Experimentally, Cs2WCl6 (Fm-3m) has a formation enthalpy of -1446 kJ/mol (298 K, combustion calorimetry). Within LAK, vacancy-ordered double perovskite Cs2WCl6 (remark: doubtful: it includes the strain energy of another functional's geometry) is found to have an E_f of -1.7 eV atom⁻¹. Within PET-OMat-S (machine-learned potential), tetragonal intermetallic TiCuAl in I4mm is found to have an E_f of -0.3 eV atom⁻¹. Within DFT-PBEsol, trigonal As2 Cd1 O6 in P-31m is found to have an E_f of -1.4 eV atom⁻¹. tetragonal intermetallic Ti2WAl5 in P4/mmm was studied in DFT-PBEsol, where its E_f equals -0.3 eV atom⁻¹. Within rev-vdW-DF2, orthorhombic intermetallic TaPd2 in Immm is found to have an E_f of -0.5 eV atom⁻¹. CdBeSSe in P3m1 was studied in DFT (LDA), where its E_f equals -0.7 eV atom⁻¹. hexagonal As1 B1 Ga1 N1 in P-6m2 was studied in PET-OMAD-S+D3(BJ) (machine-learned potential), where its E_f equals 0.2 eV atom⁻¹. Within DFT-PBE, AgCu2Al in P-6m2 is found to have an E_f of 0.2 eV atom⁻¹.